Computed values

Within detailed balance with unit sticking on r2SCAN+rVV10//rev-vdW-DF2, adsorbed SiBr3I on Si-terminated Mo3Si(110) (remark: the same calculation in rev-vdW-DF2 missed its lab check on binding energies) is found to have a log10 k_des (s⁻¹) at 200 °C of 8.4, a log10 k_des (s⁻¹) at 300 °C of 9.8 and a log10 k_des (s⁻¹) at 400 °C of 10.8.
BHBr2 on Mo(321) was studied in detailed balance with unit sticking on RPBE//rev-vdW-DF2 (remark: the same calculation in rev-vdW-DF2 missed its lab check on binding energies), where its log10 k_des (s⁻¹) at 200 °C equals -2.3, its log10 k_des (s⁻¹) at 300 °C equals 1.0 and its log10 k_des (s⁻¹) at 400 °C equals 3.3.